Computed values

Task: estimate the r2SCAN result for monoclinic PbC2Si5 (#8).
Answer: atomic volume 16.1 Å^3/atom

Task: estimate the r2SCAN result for SrPdCuZn (R3m).
Answer: atomic volume 21.4 Å^3/atom